Crystal & Symmetry & Case & Theory & Remark & Result \\
\hline
cubic zinc-blende Al₀.₇₅Sc₀.₂₅N with 2.08% of the cations substituted by Zn and 2.08% by Zr & - & stress-free, one quasi-random Al34Sc12ZrZnN48 cell & r2SCAN+rVV10 & - & effective number of nearest neighbors of Zr 4.0; average bond length of Zr 2.059 Å; effective number of nearest neighbors of N 3.8; average bond length of N 1.940 Å \\
the aqueous equilibrium [Co(C4H4O6)(H2O)4]⁺ ⇌ [Co(C4H3O6)(H2O)3] + H2O + H⁺ & - & ligand, in any protonation state: L-tartrate & ωB97M-V/SMD//B3LYP-D4 with 12 explicit outer waters & this method missed its lab check; the method's mean absolute error on like measurements is 1.6 log units & acidity constant pK_a at 25 °C 2.2; ΔG°_rxn(25 °C) 12.6 kJ mol⁻¹ \\
the reaction Hf(NH3)F3* → HfF3* + NH3* on Hf/N-terminated HfN(100) & - & - & RPBE//rev-vdW-DF2 & - & activation energy from the adsorbed reactant 0.41 eV \\
H substituting for one Al atom in the top layer of Al/Ru-terminated RuAl(110) & - & H sits at the side of the vacancy, whose formation is included & r2SCAN+rVV10 on rescaled rev-vdW-DF2 geometries & the same calculation in rev-vdW-DF2 missed its lab check on pure metals; the slab may have a lower magnetic state & replacement energy of Al by H, with ½ H₂(g) as the H source and solid Al as the Al reservoir 2.70 eV; segregation energy relative to the equivalent site 4.2 Å below the surface (negative if this site is favored) -1.47 eV \\
interstitial Ni atom in borosilicate glass with a B:Si ratio of 4:15 & - & mean over cells' lowest sites & r²SCAN & not checked against measurements; the glass is a bond-switching model & (+/2+) CTL above the VBM 1.35 eV; (0/+) CTL above the VBM 3.83 eV; (-/0) CTL above the VBM 4.41 eV \\
RuSi (ruthenium monosilicide) & Pm3̄m & under a constant hydrostatic tension of 2 GPa, in shear on (110) along [001], other stresses relaxed, stress and strain counted from the hydrostatic state & RPBE & past the first instability in r2SCAN & true (Cauchy) shear stress when sheared by 14% 10.1 GPa; true (Cauchy) shear stress when sheared by 17.5% 11.9 GPa; true (Cauchy) shear stress when sheared by 21% 13.0 GPa; true (Cauchy) shear stress when sheared by 24.5% 13.5 GPa; true (Cauchy) shear stress when sheared by 28% 13.7 GPa; true (Cauchy) shear stress when sheared by 31.5% 13.7 GPa \\
4H-silicon carbide & - & V_C-F_C, on the quasi-cubic site of C and the quasi-cubic site of C, net spin 1 μB at charge +2 and 0 μB at charge +1, in a metastable form at charge +1 & r²SCAN & such values missed their lab check & PL band width W(0 K) for electron capture by the +2 state 0.40 eV; PL FWHM (0 K, hole capture, initial charge +1) 0.37 eV \\
bare α-quartz SiO2(0001), closed by siloxane bridges & - & gain peak (mostly the umbrella of CH3 bonded to Si) in the infrared difference spectrum (after less before, reacting groups only, field normal to the surface, 20 cm-1 line width) of the step SiMe3(NMe2) → SiMe3* + NMe2*, 1.4 nm² cell & r2SCAN+rVV10 & not checked against measurements; the product may have lower forms & IR intensity gained per cell (single-line equivalent at equal height) 14 km/mol \\